At the r2SCAN meta-GGA level, Ti<sub>6</sub>Fe<sub>7</sub>Zn<sub>5</sub> (space group P6<sub>3</sub>/mmc, No. 194) shows a B<sub>0</sub> of 131 GPa.
According to G0W0 from HSE06 with spin-orbit coupling, diamond-cubic germanium (space group Fd-3m, No. 227) has an E<sub>inv</sub> (G0W0, negative for inverted bands) of 0.89 eV and an energy margin of the topological classification (G0W0) of 0.89 eV.
At the r2SCAN+rVV10 level, Ir<sub>2</sub>AsP<sub>3</sub> (space group P2<sub>1</sub>, No. 4) shows a first-step O<sub>2</sub> uptake by mass of 10.9 %.
At the r2SCAN+rVV10 level, kravtsovite (PdAg<sub>2</sub>S) shows a theoretical density of 8.65 g/cm³, an energy relative to the most stable decomposition products of 43 meV atom⁻¹, an E<sub>coh</sub> of 3.64 eV atom⁻¹ and a total DOS at the Fermi energy of 0.11 per eV per atom.
At the r2SCAN meta-GGA level, the (2 1 0) face of Nb<sub>6</sub>NiCu (space group Pm-3, No. 200) shows a work function φ of 4.07 eV.
According to r2SCAN meta-GGA, ThCr2Si2-type BaCo<sub>2</sub>As<sub>2</sub> (space group I4/mmm, No. 139) has a shear elastic modulus of 43 GPa and a Young's modulus of 107 GPa.
According to r2SCAN+U, CuMgCoO3 (space group P21/m) has a theoretical density of 5.55 g/cm³ and an energy relative to the most stable decomposition products of 32 meV atom⁻¹.
According to r2SCAN meta-GGA, Co3NiSn2 (space group P3) has a formation energy of 0.01 eV atom⁻¹.